Calculated properties

compound & symmetry & functional & remark & calculated band gap E$_g$ [eV] \\
\hline
Nb$_2$Pd$_3$Se$_8$ & Pbam & r2SCAN meta-GGA & - & 0.70 \\
KBaPSe$_4$ & Pnma & HSE06 hybrid DFT & - & 2.05 \\
Y$_2$N & R$\bar{3}$m & vdW-DF-cx & - & 0.00 \\
NaInTe$_2$ & I$\bar{4}$2d & DD-RSH-CAM with spin-orbit coupling & - & 2.49 \\
Mn$_3$PaO$_6$ & P1 & HSE06 hybrid DFT & - & 2.40 \\
BaSr$_2$O$_3$ & P$\bar{3}$m1 & TASK & - & 4.22 \\
Nd$_2$MgSnO$_6$ & P2$_1$/c & HSE06 hybrid DFT & 4f levels left out & 5.91 \\
PtSeO$_4$ & P4$_2$/m & r2SCAN meta-GGA & - & 2.41 \\
La$_3$AlS$_6$ & Cmc2$_1$ & HSE06 hybrid DFT & - & 3.09 \\
MnCr$_2$S$_4$ & C2/m & HSE06 hybrid DFT & - & 1.87 \\
olivine-type Mg$_2$SiS$_4$ & - & HSE06 hybrid DFT & - & 4.02 \\
Y$_3$CrO$_6$ & R$\bar{3}$ & r2SCAN meta-GGA & - & 2.95 \\